{"formula": "Sr5CaCd4", "sg": "P4/mmm", "case": "under biaxial strain of +2% in the (001) plane, other dimensions fixed", "xc": "r2SCAN", "electronic DOS in a window of about ±0.2 eV centered on the Fermi energy [states/eV per atom]": 0.825, "E_strain [meV atom⁻¹]": 4.003, "direction-averaged in-plane stress σip (positive for tension) [GPa]": 1.041}
{"formula": "HfWTi3C5", "sg": "R3m", "xc": "LAK", "electronic DOS in a window of about ±0.2 eV centered on the Fermi energy [states/eV per atom]": 0.199}
{"formula": "Sc3CoGa3Ge2", "sg": "P-62m", "case": "uniaxial [1-100] strain of +1.5%, laterally clamped", "xc": "PBEsol", "electronic DOS in a window of about ±0.2 eV centered on the Fermi energy [states/eV per atom]": 0.317, "E_strain [meV atom⁻¹]": 2.150, "longitudinal stress in uniaxial tension (+) or compression (−) [GPa]": 2.726}
{"formula": "Fe5RuPd4", "sg": "Cmmm", "case": "-3% biaxial strain in the (100) plane", "xc": "r2SCAN", "electronic DOS in a window of about ±0.2 eV centered on the Fermi energy [states/eV per atom]": 0.793, "spin polarisation of the electronic states near the Fermi level [%]": -23.65, "maximum local spin moment [Bohr magnetons]": 3.148}
{"formula": "V2Pb", "sg": "I4/mmm", "xc": "HSE06", "electronic DOS in a window of about ±0.2 eV centered on the Fermi energy [states/eV per atom]": 0.391, "mean carrier speed at the Fermi energy [10⁵ m/s]": 4.848}
{"formula": "Ti2FePt", "sg": "P4/mmm", "xc": "vdW-DF2", "electronic DOS in a window of about ±0.2 eV centered on the Fermi energy [states/eV per atom]": 0.942, "mean carrier speed at the Fermi energy [10⁵ m/s]": 2.705}
{"formula": "HfTiAg3", "sg": "P4mm", "xc": "r2SCAN", "electronic DOS in a window of about ±0.2 eV centered on the Fermi energy [states/eV per atom]": 0.377, "spin polarisation of the electronic states near the Fermi level [%]": -0.72, "maximum local spin moment [Bohr magnetons]": 0.618}
{"formula": "BaMgCu2P2", "sg": "P-3m1", "case": "+3% (10-10) biaxial strain", "xc": "HSEsol", "electronic DOS in a window of about ±0.2 eV centered on the Fermi energy [states/eV per atom]": 0.055}
{"formula": "YGa2", "sg": "Cmcm", "case": "in the YSn2 lattice", "xc": "r2SCAN", "electronic DOS in a window of about ±0.2 eV centered on the Fermi energy [states/eV per atom]": 0.758}
{"formula": "YNiSn2", "sg": "Cmcm", "xc": "revTPSS", "electronic DOS in a window of about ±0.2 eV centered on the Fermi energy [states/eV per atom]": 0.424}
{"formula": "AgCu2Cl4", "sg": "P-42m", "case": "1 GPa", "xc": "GFN1-xTB (tight binding)", "electronic DOS in a window of about ±0.2 eV centered on the Fermi energy [states/eV per atom]": 2.395}
{"formula": "La4ScSbSe2", "sg": "P2/m", "case": "in the La4BiSbSe2 lattice", "xc": "LDA", "electronic DOS in a window of about ±0.2 eV centered on the Fermi energy [states/eV per atom]": 1.212}
{"formula": "In2AlAs2Sb", "sg": "P-3m1", "case": "on the lattice of In2AlP2Sb", "xc": "SCAN", "electronic DOS in a window of about ±0.2 eV centered on the Fermi energy [states/eV per atom]": 0.401}
{"formula": "TaRe2Ga", "sg": "P4/mmm", "case": "in the TaMn2Ga lattice", "xc": "v2-sregTM", "electronic DOS in a window of about ±0.2 eV centered on the Fermi energy [states/eV per atom]": 0.734, "mean carrier speed at the Fermi energy [10⁵ m/s]": 4.654}
{"formula": "YPd2Zn", "sg": "R-3m", "xc": "HSE06", "electronic DOS in a window of about ±0.2 eV centered on the Fermi energy [states/eV per atom]": 0.388, "mean carrier speed at the Fermi energy [10⁵ m/s]": 7.447}
{"formula": "BaPt2B2", "sg": "I4/mmm", "xc": "MS-PBEl", "electronic DOS in a window of about ±0.2 eV centered on the Fermi energy [states/eV per atom]": 0.247}
{"formula": "V4Pt", "sg": "Fmmm", "case": "at 12 GPa", "xc": "r2SCAN", "electronic DOS in a window of about ±0.2 eV centered on the Fermi energy [states/eV per atom]": 1.037, "modulus of rigidity (Hill average) [GPa]": 62.69, "Hill Young's modulus EH [GPa]": 174.3, "Poisson's ratio (Voigt–Reuss–Hill average)": 0.390, "aggregate compressional wave velocity VP [km s⁻¹]": 5.855, "polycrystalline transverse sound velocity [km s⁻¹]": 2.483}
{"formula": "Zr3Ti3CN2", "sg": "P31m", "xc": "HSE06", "electronic DOS in a window of about ±0.2 eV centered on the Fermi energy [states/eV per atom]": 0.422, "spin polarisation of the electronic states near the Fermi level [%]": 11.79, "maximum local spin moment [Bohr magnetons]": 0.242}
{"formula": "Y4SbTe3S", "sg": "Cm", "case": "on the lattice of Sc4SbTe3S", "xc": "r2SCAN", "electronic DOS in a window of about ±0.2 eV centered on the Fermi energy [states/eV per atom]": 0.218}
{"formula": "Hf4AlCN4", "sg": "I4mm", "case": "in the Hf4CrCN4 lattice", "xc": "PBEsol", "electronic DOS in a window of about ±0.2 eV centered on the Fermi energy [states/eV per atom]": 0.215}
{"formula": "Sr2PtCu", "sg": "P6_3/mmc", "case": "-3% (0001) biaxial strain", "xc": "r2SCAN", "electronic DOS in a window of about ±0.2 eV centered on the Fermi energy [states/eV per atom]": 0.690, "E_strain [meV atom⁻¹]": 19.39, "direction-averaged in-plane stress σip (positive for tension) [GPa]": -3.374}
{"formula": "NbSb", "sg": "P2_13", "xc": "r2SCAN", "electronic DOS in a window of about ±0.2 eV centered on the Fermi energy [states/eV per atom]": 0.751, "modulus of rigidity (Hill average) [GPa]": 75.71, "Hill Young's modulus EH [GPa]": 193.1, "C11 [GPa]": 251.0, "C12 [GPa]": 89.21, "C44 [GPa]": 72.43}
{"formula": "Ti2S3", "sg": "R-3", "case": "-1.5% uniaxial strain along [11-20]", "xc": "BEEF-vdW", "electronic DOS in a window of about ±0.2 eV centered on the Fermi energy [states/eV per atom]": 0.640}
{"formula": "Zn2Al3", "sg": "P-3m1", "case": "in the Au2Al3 lattice", "xc": "rMS-RPBEl", "remark": "doubtful", "electronic DOS in a window of about ±0.2 eV centered on the Fermi energy [states/eV per atom]": 0.441}
{"formula": "V3PbC", "sg": "Cmcm", "case": "16 GPa", "xc": "OFR2", "electronic DOS in a window of about ±0.2 eV centered on the Fermi energy [states/eV per atom]": 0.623}
{"formula": "VPt3", "sg": "P6_3/mmc", "case": "spin-paired calculation", "xc": "LDA", "electronic DOS in a window of about ±0.2 eV centered on the Fermi energy [states/eV per atom]": 1.234}
{"formula": "W2ZnC", "sg": "R-3m", "xc": "r2SCAN", "electronic DOS in a window of about ±0.2 eV centered on the Fermi energy [states/eV per atom]": 0.449, "mean carrier speed at the Fermi energy [10⁵ m/s]": 3.920, "modulus of rigidity (Hill average) [GPa]": 83.14, "Hill Young's modulus EH [GPa]": 222.3, "C11 [GPa]": 374.6, "C12 [GPa]": 138.7}
{"formula": "L12 Ag3In", "xc": "LDA", "electronic DOS in a window of about ±0.2 eV centered on the Fermi energy [states/eV per atom]": 0.300, "mean carrier speed at the Fermi energy [10⁵ m/s]": 12.37}
{"formula": "Pd5SnPb", "sg": "P4/mmm", "xc": "r2SCAN", "electronic DOS in a window of about ±0.2 eV centered on the Fermi energy [states/eV per atom]": 0.249}
{"formula": "Na5CuN2", "sg": "I4/mmm", "case": "+0.5% axial strain in the [001] direction", "xc": "LDA", "electronic DOS in a window of about ±0.2 eV centered on the Fermi energy [states/eV per atom]": 0.390, "E_strain [meV atom⁻¹]": 0.152, "longitudinal stress in uniaxial tension (+) or compression (−) [GPa]": 0.608}
{"formula": "TiSe3", "sg": "Cmcm", "case": "in the TiS3 lattice", "xc": "HSE06+D3(BJ)", "electronic DOS in a window of about ±0.2 eV centered on the Fermi energy [states/eV per atom]": 0.147}
{"formula": "CeZnCd", "sg": "P63/mmc", "xc": "r2SCAN", "electronic DOS in a window of about ±0.2 eV centered on the Fermi energy [states/eV per atom]": 1.189, "spin polarisation of the electronic states near the Fermi level [%]": 66.63, "maximum local spin moment [Bohr magnetons]": 1.129}